First-principles data

Formula  Symmetry  Case  Functional  Result
LiBaP  P4/nmm  (001) slab  the study of adsorption in HSE06 (starting from r2SCAN's structures)  ΔE_ads(CO) at the HSE06 level -0.37 eV
AcNi2As2  I4/mmm  -  r2SCAN meta-GGA  formation energy from the elements -0.85 eV per atom